{"compound": "AuCu3Ba4As4", "space_group": "Imm2", "method": "DFT (r2SCAN)", "mean Au–neighbor distance (3 nearest neighbors) [Å]": 2.619}
{"compound": "Ba4CuAu3As4", "space_group": "Imm2", "method": "DFT (r2SCAN)", "mean Au–neighbor distance (3 nearest neighbors) [Å]": 2.634}